First-principles data

| crystal | space group | system | method | result |
|---|---|---|---|---|
| ZnSnS2 | Pnma | gap: HSE06, wavelength: 589, thickness: 500 | r2SCAN with independent particles and HSE06's gap | polarization-dependent absorption edge shift 0.17 eV; absorption coefficient at 589 nm 0.00 per μm; maximum theoretical power conversion efficiency (PCE) of a solar absorber layer 500 nm thick 5.6 %; electronic contribution to the relative permittivity at the independent-particle level 7.60 |
| RhSbAs | P2<sub>1</sub>/c | gap: HSE06, wavelength: 589, thickness: 500 | r2SCAN with independent particles and HSE06's gap | polarization-dependent absorption edge shift 0.22 eV; absorption coefficient at 589 nm 32.19 per μm; maximum theoretical power conversion efficiency (PCE) of a solar absorber layer 500 nm thick 16.3 %; electronic contribution to the relative permittivity at the independent-particle level 23.35 |
| ScAs<sub>2</sub>P<sub>3</sub> | P2<sub>1</sub>/m | gap: G0W0, wavelength: 1064, thickness: 500 | r2SCAN with independent particles and G0W0's gap | polarization-dependent absorption edge shift 0.32 eV; maximum theoretical power conversion efficiency (PCE) of a solar absorber layer 500 nm thick 10.2 %; electronic contribution to the relative permittivity at the independent-particle level 14.79 |
| Na2TiO3 | P21/c | gap: G0W0, wavelength: 278, thickness: 500 | r2SCAN+rVV10 with independent particles and G0W0's gap | polarization-dependent absorption edge shift 0.29 eV; absorption coefficient at 278 nm 0.00 per μm; maximum theoretical power conversion efficiency (PCE) of a solar absorber layer 500 nm thick 0.0 %; electronic contribution to the relative permittivity at the independent-particle level 2.96; Abbe number 43.3 |
| K<sub>2</sub>NaCu<sub>3</sub>As<sub>2</sub> | R3m | gap: HSE06, wavelength: 589, thickness: 500 | r2SCAN with independent particles and HSE06's gap | polarization-dependent absorption edge shift 0.70 eV; absorption coefficient at 589 nm 9.58 per μm; maximum theoretical power conversion efficiency (PCE) of a solar absorber layer 500 nm thick 26.4 %; electronic contribution to the relative permittivity at the independent-particle level 7.88 |
| ordered W<sub>0.5</sub>Mo<sub>0.5</sub>Se<sub>2</sub> | Pmma | - | r2SCAN+D4 with independent particles and r2SCAN+D4's gap | polarization-dependent absorption edge shift 0.85 eV |
| La2TiO3S2 | Cm | - | an independent-particle absorption spectrum (r2SCAN, shifted to G0W0's gap) | polarization-dependent absorption edge shift 0.23 eV; calculated absorption onset relative to the band gap 0.15 eV |
| Pb<sub>2</sub>(BO<sub>3</sub>)F | P1 | gap: HSE06, wavelength: 589, thickness: 500 | r2SCAN with independent particles and HSE06's gap | polarization-dependent absorption edge shift 0.19 eV; absorption coefficient at 589 nm 0.00 per μm; maximum theoretical power conversion efficiency (PCE) of a solar absorber layer 500 nm thick 0.0 %; electronic contribution to the relative permittivity at the independent-particle level 4.04; Abbe number 23.2 |
| HfGeSb2Te6 | No. 8 | gap: G0W0, wavelength: 1064, thickness: 500 | r2SCAN+rVV10 with independent particles and G0W0's gap | polarization-dependent absorption edge shift 0.38 eV; maximum theoretical power conversion efficiency (PCE) of a solar absorber layer 500 nm thick 21.2 %; electronic contribution to the relative permittivity at the independent-particle level 16.24 |
| disodium tungstate | C2/c | gap: HSE06, wavelength: 278, thickness: 500 | r2SCAN+rVV10 with independent particles and HSE06's gap | polarization-dependent absorption edge shift 0.03 eV; absorption coefficient at 278 nm 0.00 per μm; maximum theoretical power conversion efficiency (PCE) of a solar absorber layer 500 nm thick 0.0 %; electronic contribution to the relative permittivity at the independent-particle level 3.61; Abbe number 30.7 |
| arsenic sulfoiodide | P2<sub>1</sub>/c | - | r2SCAN+D4 with independent particles and HSE06's gap | polarization-dependent absorption edge shift 0.15 eV |
| Cs<sub>2</sub>Sn<sub>2</sub>S<sub>5</sub> | P-43m | gap: G0W0, wavelength: 589, thickness: 500 | r2SCAN+rVV10 with independent particles and G0W0's gap | polarization-dependent absorption edge shift 0.00 eV; absorption coefficient at 589 nm 0.00 per μm; electronic contribution to the relative permittivity at the independent-particle level 3.50; Abbe number 21.3 |